Calculated properties

Formula	System	Method	Remark	Result
fluorinated rutile SnO2(110), with 9.3 F per nm²	top Sn atom (originally bonded to 5 O and 1 F) carrying 1 OCH3 (the surface has 1 F fewer), 1.29 nm² cell	r2SCAN+rVV10	a state may be metastable; sensitive to the slab's thickness	atomic charge of Sn from Bader analysis 2.58 e; summed ligand Bader charge -0.55 e; outward displacement Δz of the tin atom 0.04 Å; d_min(Sn–surface) 2.10 Å; number of remaining Sn–surface bonds 5
SnF4(001)	top Sn atom (originally bonded to 6 F) carrying 1 Cl (the surface has 1 F fewer), 1.65 nm² cell	r2SCAN+rVV10	-	atomic charge of Sn from Bader analysis 2.70 e; outward displacement Δz of the tin atom 0.08 Å; d_min(Sn–surface) 2.05 Å; number of remaining Sn–surface bonds 4